Simulation summary

optB86b-vdW run on RbPbBr3 [Pnma] (remark: doubtful: it includes the strain energy of another functional's geometry) finished: formation energy = -1.56 eV atom⁻¹
rev-vdW-DF2 run on Zn4IrCu [I4/mmm] finished: formation energy = -0.18 eV atom⁻¹
r2SCAN+rVV10 run on CuCN2 [P2_1/c] finished: formation energy = 0.28 eV atom⁻¹
rVV10 run on CuC2NH2Br [P-1] finished: formation energy = -0.18 eV atom⁻¹